DD-PBE0 on HSE06 geometries run on beta-trisilicon tetranitride, pair made of the O interstitial and the O interstitial (O_i–O_i), charge -1, spin 1/2, about C1 symmetry, nucleus: Si with 4 N at 1.72 to 1.75 Å, 2.65 Å from the atom with the most spin finished: Voronoi spin population of the atom = 0.017 electrons